Calculated properties

crystal; symmetry; case; functional; remark; result
hexagonal GaN; -; Fe on the Ga site complexed with Be at an interstitial site, charge-state-specific ground-state geometry; DD-r²SCAN; not checked against measurements; "relaxation volume (charge +2, Fermi level at the valence band top) 7.9 Å³; relaxation volume (charge +2, Fermi level at the conduction band bottom) 20.0 Å³; slope of the formation energy with tensile biaxial strain in the (001) plane (charge +2, Fermi level at the valence band top) -166 meV/%; slope of the formation energy with tensile strain under uniaxial stress along [100] (charge +2, Fermi level at the valence band top, minimum over orientations) -61 meV/%; slope of the formation energy with tensile strain under uniaxial stress along [100] (charge +2, Fermi level at the valence band top, maximum over orientations) -47 meV/%"
amorphous gallium zinc oxide with an atomic Ga:Zn ratio of 1:2; -; "O atom (bonded to 1 Ga and 2 Zn; 3.70 Å from the defect) at an O vacancy holding one H (charge +1; as H on metal; the missing O was bonded to 2 Ga and 1 Zn; nearest metals Zn at 1.9 Å, Ga at 2.0 Å, Ga at 2.4 Å, Zn at 3.2 Å and Ga at 3.3 Å)"; HSE06 on r²SCAN geometries; "such values missed their lab check; a learned potential made the glass"; quadrupole coupling C_Q of ¹⁷O 5.37 MHz
substitutional chlorine impurity (Cl_O) in an amorphous oxide of Ga and Zn in the atomic ratio 1:1; -; EF at the CBM, chemical potentials referenced to ½Cl2 and ½O2; HISS; "a learned potential made the glass; not checked against measurements; some of its traps are shallow in r2SCAN, and may ionise in a larger cell"; standard deviation over sites of the formation energy (charge -1) 0.44 eV
amorphous indium zinc oxide with an atomic In:Zn ratio of 2:1; -; "O atom (neighbours In at 2.03 Å (which has 4 O), In at 2.05 Å (4 O), In at 2.17 Å (6 O); 2.59 Å from the defect) at an O vacancy (charge +2; the missing O was bonded to 4 In; nearest metals In at 2.4 Å, In at 2.5 Å, In at 2.5 Å, In at 2.7 Å and Zn at 3.5 Å)"; LAK on r²SCAN geometries; "such values missed their lab check; a learned potential made the glass"; "quadrupole coupling C_Q of ¹⁷O 3.43 MHz; field-gradient asymmetry η 0.10"
alpha-AlF3; -; vanadium on the Al site; r²SCAN with HSE06 band edges; this method missed its lab check on levels; "zero phonon line (electron capture at charge +1) 6.70 eV; relaxation energy (electron capture at charge +1) 1.49 eV; mean phonon energy (electron capture at charge +1) 86 meV; lower bound on the Huang Rhys factor (electron capture at charge +1) 17.4; classical barrier to nonradiative capture (electron capture at charge +1) 4.57 eV; emission width at 300 K (electron capture at charge +1) 0.87 eV"
rutile SnO2; #136; Ga on the Sn site complexed with H at an interstitial site, charge +1, spin 1/2, about C1 symmetry, nucleus: O with 2 Sn at 2.18 Å, 1 Ga at 2.25 Å and 1 H at 2.45 Å, with the most spin; DD-PBE0 on HSE06 geometries; -; "isotropic ¹⁷O hyperfine coupling a -51.0 MHz; axial ¹⁷O hyperfine coupling b (A∥ = a + 2b) -133 MHz; quadrupole coupling eQVzz/h of ¹⁷O -13.8 MHz; net spin on the atom (in its Voronoi cell) 0.908 electrons"
one Hf atom on free-standing monolayer h-BN with a 21.8° tilt boundary of pentagons and heptagons, with N-N bonds; -; where it lands from above; r²SCAN+rVV10; this method missed its lab check; height above the sheet's mid-plane 2.11 Å
vapor-phase abstraction reaction of (ethylcyclopentadienyl)dicarbonylrhodium with NH2 to Rh(cyclo[C(CH2CH2)CHCHCHCH])(CO)2 + NH3; -; -; PBE0-D3(BJ)//ωB97X-D3(BJ); the same calculation in ωB97M-V missed its lab check on activation energies; activation enthalpy at 298 K (from separated reactants, doublet path) 14.1 kJ/mol
hydroxylated monoclinic HfO2(-111), with 2.3 terminal OH and 2.3 bridging OH per nm²; -; "Si atom (in C5H12CuSi; bonded to 4 C) of the adsorbed product of the step O-H* + Cu(hfac)(vtms) → O-Cu(vtms)* + Hhfac (vtms = vinyltrimethylsilane), coverage 0.76 per nm²"; PBEsol ΔSCF on r²SCAN+rVV10 geometries; "not checked against measurements; the product may have lower forms"; core-level Si 2p3/2 binding-energy shift (relative to Si bonded to 4 C in gaseous Cu(hfac)(vtms)) -0.64 eV
gaseous ZnMe(nPr); -; name: methyl(propyl)zinc; binary-encounter-Bethe (BEB) theory on G0W0 levels//ωB97X-D3(BJ); not checked against measurements; electron energy at the peak of the ionization cross section 76 eV
gaseous SiF2(NEt2); -; name: (diethylamido)difluorosilicon; binary-encounter-Bethe (BEB) theory on G0W0 levels//ωB97X-D3(BJ); not checked against measurements; "total electron-impact ionization cross section at 70 eV 18.2 Å²; total electron-impact ionization cross section at 100 eV 18.1 Å²; total electron-impact ionization cross section at 200 eV 14.9 Å²; total electron-impact ionization cross section at 500 eV 8.99 Å²; total electron-impact ionization cross section at 1000 eV 5.51 Å²"
amorphous In-Ga-Zn oxide (In:Ga:Zn = 2:3:1); -; "Ga atom (bonded to 4 O; 3.92 Å from the defect) at interstitial H (charge -1; as a hydroxyl; nearest metals In at 2.6 Å, In at 2.7 Å, In at 2.7 Å, In at 2.8 Å and In at 2.9 Å)"; r²SCAN; "not checked against measurements; a learned potential made the glass; it may ionize in a larger cell; metals trap two of the electrons, and in HSE06 such forms are almost never as stable as charge +1; includes a lasting rearrangement of the glass; without the cell's charged background, about 0.2 eV higher per unit of positive charge; with the core hole its sign may differ"; "initial-state Ga 1s binding-energy shift (relative to its element's mean in the defect-free film) -0.17 eV; initial-state Ga 1s binding-energy shift (relative to the same atom without the defect) -0.24 eV"
TaC(110)/wz-AlN(0001)/TaC(110) stack in short circuit; -; 8 cation planes thick, rock-salt TaC strained to fit the film, abrupt single-domain model, at the interface that the polarization points toward; r²SCAN+rVV10; "not checked against measurements; an electrode reconstructed"; "areal density of contacts from the film's Al to the electrode's C 6.0 per nm²; shortest length of contacts from the film's Al to the electrode's C 2.10 Å; mean length of contacts from the film's Al to the electrode's C 2.19 Å; areal density of contacts from the film's Al to the electrode's Ta 19.2 per nm²; shortest length of contacts from the film's Al to the electrode's Ta 2.65 Å; mean length of contacts from the film's Al to the electrode's Ta 3.01 Å"
β-Si3N4(0001) terminated with 6.0 NH2 and 6.0 NH groups per nm²; -; reaction N-H* + AlMe2Cl → N-AlMe2* + HCl (first ligand exchange), 1.50 nm² surface cell; transition-state theory on HSE06-D3(BJ)//r²SCAN+rVV10 with a ωB97M-V cluster correction; "r2SCAN+rVV10 missed its lab check on barriers; the products lie above the transition state; the saddle may be that of another motion"; "log10 of the rate of crossing the barrier in s⁻¹ (from the gas at 1 Torr, per free site, 400 °C) 0.5; log10 of the rate constant of crossing the barrier in s⁻¹ (from the adsorbed state, 100 °C) -10.0; log10 of the rate constant of crossing the barrier in s⁻¹ (from the adsorbed state, 200 °C) -5.0; log10 of the rate constant of crossing the barrier in s⁻¹ (from the adsorbed state, 300 °C) -1.7; log10 of the rate constant of crossing the barrier in s⁻¹ (from the adsorbed state, 400 °C) 0.5"
amorphous multicomponent oxide with In, Ga and Zn cations in a mole ratio of 1:2:1; -; "O atom (bonded to 1 In and 3 Zn; 2.29 Å from the defect) at an O vacancy holding two H (charge +2; as one H on metal and a hydroxyl; the missing O was bonded to 2 Ga and 1 Zn; nearest metals Ga at 1.6 Å, Zn at 2.7 Å, Ga at 2.8 Å, Ga at 2.8 Å and Ga at 3.1 Å)"; r²SCAN; "such values missed their lab check; a learned potential made the glass"; "quadrupole coupling C_Q of ¹⁷O -2.67 MHz; field-gradient asymmetry η 0.37"
sapphire (Al2O3); -; Bi on the Al site, total spin moment of 0 μB in the +2 charge state and 1 μB in the +1 charge state; DD-r²SCAN; such values missed their lab check; "relaxation energy (charge +2, from the geometry of charge +1) 1.52 eV; Huang Rhys factor (charge +2, from the geometry of charge +1) 33; effective phonon energy (charge +2, along the +2/+1 configuration coordinate) 38 meV; relaxation energy (charge +1, from the geometry of charge +2) 1.70 eV; Huang Rhys factor (charge +1, from the geometry of charge +2) 37; effective phonon energy (charge +1, along the +2/+1 configuration coordinate) 39 meV"
HfZrO4; #7; Al on the Zr site complexed with Ti on the Hf site, polar orthorhombic phase, Hf and Zr in alternate (001) planes, charge 0, spin 1/2, about C1 symmetry, nucleus: O with 1 Al at 1.97 Å, 1 Hf at 2.31 Å and 1 Zr at 2.46 Å, with the most spin; DD-PBE0 on HSE06 geometries; a lower, rearranged state exists; "isotropic ¹⁷O hyperfine coupling a -47.1 MHz; axial ¹⁷O hyperfine coupling b (A∥ = a + 2b) -123 MHz; quadrupole coupling eQVzz/h of ¹⁷O -13.2 MHz; net spin on the atom (in its Voronoi cell) 0.820 electrons"
[Cr(C2H7NO)(C2H8NO)(OH)(H2O)2]³⁺(aq); -; "octahedral, quartet, ligand bound by 2 alcohol OH and 1 amine N, protonated at amine N and coordinated alcohol O ×2; ligand, in any protonation state: ethanolamine"; ωB97M-V/SMD//B3LYP-D4 with no outer waters; -; "intrinsic atomic orbital charge on Cr 1.52 e; intrinsic atomic orbital charge on the C2H8NO ligand 1.08 e; intrinsic atomic orbital charge on the C2H7NO ligand 0.48 e; mean intrinsic atomic orbital charge per water ligand 0.20 e; intrinsic atomic orbital charge on the hydroxide ligand -0.48 e; intrinsic atomic orbital charge on the most positive H 0.449 e"
amorphous indium zinc oxide with an atomic In:Zn ratio of 1:5; -; "Zn atom (bonded to 4 O; 3.75 Å from the defect) at interstitial H (charge -1; as a hydroxyl; nearest metals Zn at 2.3 Å, Zn at 2.5 Å, Zn at 2.5 Å, Zn at 2.5 Å and In at 2.8 Å)"; HSE06 on r²SCAN geometries; "such values missed their lab check; a learned potential made the glass; it may ionize in a larger cell; metals trap two of the electrons, and in HSE06 such forms are almost never as stable as charge +1; includes a lasting rearrangement of the glass"; quadrupole coupling C_Q of ⁶⁷Zn -12.8 MHz
a-Ga2O3; -; "Ga atom (bonded to 4 O; 3.46 Å from the defect) at an O vacancy holding two H (charge +2; as one H on metal and a hydroxyl; the missing O was bonded to 3 Ga; nearest metals Ga at 1.9 Å, Ga at 2.3 Å, Ga at 2.5 Å, Ga at 2.7 Å and Ga at 2.9 Å)"; r²SCAN; "such values missed their lab check; a learned potential made the glass"; "quadrupole coupling C_Q of ⁷¹Ga 20.9 MHz; field-gradient asymmetry η 0.67"
F(ads) on Rh(100); -; -; r²SCAN+rVV10//rev-vdW-DF2; the same calculation in rev-vdW-DF2 missed its lab check on binding energies; "harmonic free energy of adsorption at 10 Pa (200 °C) -2.99 eV; harmonic free energy of adsorption at 10 Pa (300 °C) -2.79 eV; harmonic free energy of adsorption at 10 Pa (400 °C) -2.58 eV"
MFM capacitor at 0 V (ferroelectric: Pca21 HfO2 (001), both electrodes: Si-terminated MoSi2 (001)); -; 8 cation planes thick, tetragonal MoSi2 strained to fit the film, abrupt single-domain model, polarization counted from cubic fluorite, polarized from bottom to top, with one O moved from the film's outermost layer into the electrode at the top interface, one per 52 Å², neutral cell, planes counted from the interface that the polarization points away from; r²SCAN+rVV10; not checked against measurements; "density of states at the Fermi level in cation plane 1 0.096 per eV per cation; density of states at the Fermi level in cation plane 2 0.0036 per eV per cation; density of states at the Fermi level in cation plane 3 0.00026 per eV per cation; density of states at the Fermi level in cation plane 4 2.3e-05 per eV per cation; density of states at the Fermi level in cation plane 5 3.9e-05 per eV per cation; density of states at the Fermi level in cation plane 6 0.00057 per eV per cation"
amorphous In-Ga-Zn oxide (In:Ga:Zn = 10:1:1); -; "O atom (bonded to 4 In; to 3 In without the defect; 3.57 Å from the defect) at an O vacancy holding one H (charge -1; as H on metal; the missing O was bonded to 2 In and 1 Ga; nearest metals In at 1.6 Å, In at 2.1 Å, Ga at 2.4 Å, Zn at 3.6 Å and In at 3.9 Å)"; r²SCAN; "not checked against measurements; a learned potential made the glass; it may ionize in a larger cell; metals trap two of the electrons, and in HSE06 such forms are almost never as stable as charge +1; without the cell's charged background, about 0.2 eV higher per unit of positive charge; with the core hole its sign may differ"; "initial-state O 1s binding-energy shift (relative to its element's mean in the defect-free film) 0.22 eV; initial-state O 1s binding-energy shift (relative to the same atom without the defect) 0.18 eV"
the aqueous cleavage of the Al-O bond of Al(OH)2(H2O)-OAl(OH)2(H2O) (a cluster model of Al2O3) by acetic acid; -; 3 further explicit waters, etchant at 1 mol/L, a path on which the metal first binds the new group; LC-ωPBE-D3(BJ)/SMD//B3LYP-D4; "this method missed its lab check; includes the metal's uptake of water; the metal may hold too few waters; forms with a further bridge, which can be much lower, were left out"; "Gibbs energy of the reactant complex relative to the separated reactants (25 °C) -22.5 kJ/mol; Gibbs energy of the first transition state relative to the separated reactants (Al-O forms, 25 °C) -0.3 kJ/mol; Gibbs energy of the intermediate relative to the separated reactants (with the bond whole and a new group other than water on the metal, 25 °C) -41.2 kJ/mol; Gibbs energy of the second transition state relative to the separated reactants (Al-O breaks, 25 °C) 14.1 kJ/mol; Gibbs energy of the product complex relative to the separated reactants (25 °C) -23.9 kJ/mol"
bulk SiGe (F-43m) in which 3.12% of the silicon sites are occupied by magnesium (impurity density 7.3×10²⁰ cm⁻³); -; non-SOC calculation, ordered alloy host at its undoped r2SCAN lattice constants, periodic neutral impurity array; TASK on r²SCAN geometries; not checked against measurements; "shift of the valence band edge on doping (aligned at the host's cores) 0.283 eV; spectral weight kept by the valence band edge 77 %; share of the valence band edge on Mg 1.7 %; shift of the conduction band edge on doping (aligned at the host's cores) 0.076 eV; spectral weight kept by the conduction band edge 96 %; share of the conduction band edge on Mg 0.2 %"
the reaction Al(CH3CH(CH2)CH3)2* + RuF5* → Al(CH3CH(CH2)CH3)2F* + RuF4* on Al-terminated RuAl(100); -; -; harmonic transition-state theory on optB88-vdW//rev-vdW-DF2; "the same calculation in rev-vdW-DF2 missed its lab check on barriers; a lower minimum lies just before the saddle; only an estimate, as no saddle converged"; "log10 of the forward rate constant in s⁻¹ (200 °C, per site at unit coverages) 11.3; log10 of the forward rate constant in s⁻¹ (300 °C, per site at unit coverages) 11.6; log10 of the forward rate constant in s⁻¹ (400 °C, per site at unit coverages) 11.9"
alpha-quartz GeO2; P3121; Si on Ge's site next to Y on Ge's site, charge -1; r²SCAN; -; "Bader charge of O (one atom 4.0 Å from the defect's centre) -1.26 e; Bader charge of Ge (one atom 4.1 Å from the defect's centre) 2.48 e; Bader charge of O (one atom 4.9 Å from the defect's centre) -1.26 e; Bader charge of Ge (one atom 4.9 Å from the defect's centre) 2.48 e"
TiN; Fm-3m; cleavage through a sheet of interstitial O in the (100) plane, 2.79 O per nm² or 1 per 4 primitive cells of the plane, neutral cell, cut between atomic planes 2.12 Å apart, with Ti and N outermost on both sides; r²SCAN+rVV10 on r²SCAN geometries; not checked against measurements; "change in the relaxed work of separation per O atom (its segregation energy from the crystal to the new surface, negative if it embrittles) -4.87 eV; relative change in the relaxed work of separation (from the pure crystal's) -60.8 %; relaxed work of separation (both faces together) 1.401 J/m²"
initially bare 4H-SiC(11-20), after adsorbing 7.5 HCl per nm²; -; removal of one surface atom as SiCl4(g), 1.07 nm² cell; RPBE//r²SCAN+rVV10; "not checked against measurements; an upper bound"; removal energy (at the easiest site found, with any ligands taken from the surface) 6.65 eV
elementary step SiCl2N(C(CH3)(NCH(CH3)2))(CH(CH3)2)(ads) → SiClN(C(CH3)(NCH(CH3)2))(CH(CH3)2)(ads) + Cl(ads) on NiSi(010) with Ni/Si termination, indexed with axes b < a < c; -; -; harmonic transition-state theory on rev-vdW-DF2; this method missed its lab check on barriers; "log10 of the forward rate constant in s⁻¹ (200 °C) 10.7; log10 of the forward rate constant in s⁻¹ (300 °C) 11.1; log10 of the forward rate constant in s⁻¹ (400 °C) 11.3; log10 of the backward rate constant in s⁻¹ (300 °C, per site at unit coverages) 7.5"
amorphous In-Zn oxide (In:Zn = 1:2); -; "O atom (bonded to 1 In and 3 Zn; 3.15 Å from the defect) at an O vacancy (charge 0; the missing O was bonded to 4 Zn; nearest metals Zn at 1.6 Å, Zn at 1.7 Å, Zn at 1.8 Å, Zn at 2.4 Å and Zn at 3.4 Å)"; HSE06 on r²SCAN geometries; "such values missed their lab check; a learned potential made the glass; the sign means little, as η is near 1"; quadrupole coupling C_Q of ¹⁷O -1.54 MHz
m-ZrO2; -; In on the Zr site, charge 0, spin 1/2, about C1 symmetry, nucleus: Zr with 7 O at 2.09 to 2.20 Å, 2.09 Å from the atom with the most spin; DD-PBE0 on HSE06 geometries; a lower, rearranged state exists; "quadrupole coupling eQVzz/h of ⁹¹Zr -35.1 MHz; net spin on the atom (in its Voronoi cell) -0.018 electrons"